[transition-state theory on ωB97M-V//r2SCAN+rVV10] amorphous HfO2 with 6.7 OH per nm², reaction [C6H6N]* + Hf(OiPr)4 → OiPr* + [C6H6N]Hf(OiPr)3 (Hf(OiPr)4 = tetraisopropoxohafnium) at a full inhibitor layer of aniline (bound by aniline + OH* → C6H6N* + H2O; 4.2 per nm²), 1.19 nm² cell, gas at 10 Pa (remark: not checked against measurements; one patch of a glass that a learned potential made; the separated products may be too high; with estimated vibrations): Arrhenius activation energy of desorption of the gaseous product (250 °C) = 1.24 eV, log10 of the rate constant of desorption of the gaseous product in s⁻¹ (250 °C) = 8.4